Calculated properties

According to r2SCAN+rVV10, K$_5$HCl$_4$ [Immm, No. 71] has a ΔE(VB1–VB2) of 2.18 eV.
At the r2SCAN+rVV10 level, RbCu2ICl2 [P21/m] shows a hole effective mass at 2 degrees from the crystallographic c direction of 3.4 m0 and a m$_h$* along b of 5.8 m0.
According to HSE, Mn$_2$V$_3$W(PO$_4$)$_6$ [P1, No. 1] has a theoretical bandgap energy of 2.15 eV.
At the r²SCAN level, VMn$_2$CoIr$_2$Ga$_2$ [P$\bar{4}$m2, No. 115] shows a Fermi-level density of states g(E$_F$) in the presence of SOC of 0.45 per eV per atom.
According to r2SCAN+rVV10, Rb$_2$BaCeS$_4$ (rubidium barium cerium sulfide) [Imma, No. 74] has an electron DOS effective mass of 24 m0, an effective density of states in the conduction band at room temperature of 2.9e+21 cm^-3, an energy difference between the first and second conduction bands of 0.00 eV, a m$_h$* of 1.2 m0, a density-of-states mass m$_d$* for holes of 1.1 m0 and a N$_v$ at room temperature of 3e+19 cm^-3.
According to r2SCAN+U shifted to the HSE06 gap, Li$_3$FeO$_2$F$_2$ [P2/c, No. 13] has an index of refraction along b at a wavelength of 589 nm of 1.72, a n(589 nm) nearly ⊥ bc of 1.75 and a 589 nm refractive index for polarization 9° off the c-axis of 1.87.
At the r²SCAN level, NaBa$_2$Cu$_3$S$_5$ (sodium barium copper sulfide) [C2/m, No. 12] shows an incompressibility of 53 GPa.
At the r2SCAN+U level, SrMnAsO$_6$ [P312, No. 149] shows a mean Bader effective charge Q$_B$ of Sr of 1.71 e, a mean Bader effective charge Q$_B$ of Mn of 2.04 e, a mean Bader effective charge Q$_B$ of As of 2.89 e and a mean Bader effective charge Q$_B$ of O of -1.11 e.
At the r2SCAN + spin-orbit coupling level, AlAs [P42/mnm] shows a spin-orbit-induced spin splitting in the valence band of 0.00 meV, a VB spin-splitting coefficient α of 0.00 eV Å, a SOC-induced conduction-band spin splitting of 0.00 meV and a conduction-band spin-splitting coefficient α of 0.00 eV Å.
According to r2SCAN+rVV10, C$_{14}$H$_{18}$Br$_4$GeN$_2$ [C2/m, No. 12] has a b-axis electron effective mass of 0.58 m0, an electron effective mass in a direction tilted 2 degrees from the a axis of 3.3 m0 and an electron effective mass at 2° from the normal to the ab plane of 5.6 m0.
According to r²SCAN, Gd$_3$RhAu$_2$In$_3$ intermetallic [P$\bar{6}$2m, No. 189] has a net magnetization of 0.00 μB/atom.
At the r²SCAN level, Mn$_2$Al$_9$ intermetallic [P2$_1$/c, No. 14] shows a V/N of 15.4 Å³/atom.